Calculated properties

[transition-state theory on optB88-vdW//r2SCAN+rVV10] amorphous SiO2 with 4.1 OH/nm², (1,3-cyclohexadiene)(methylcyclopentadienyl)iridium adsorbed on a full inhibitor layer of (dimethylamino)trimethylsilane (bound by SiMe3(NMe2) + H* → SiC3H9* + C2H7N; 2.8 per nm²), less one molecule per cell,, 1.45 nm² supercell (remark: not checked against measurements; one patch of a glass that a learned potential made; the slab has a lower form; with estimated vibrations): Arrhenius desorption activation energy of the intact molecule at 250 °C = 0.82 eV, log10 of the first-order rate constant for molecular desorption in s⁻¹ at 150 °C = 8.5, log10 of the first-order rate constant for molecular desorption in s⁻¹ at 250 °C = 10.3, log10 of the first-order rate constant for molecular desorption in s⁻¹ at 350 °C = 11.6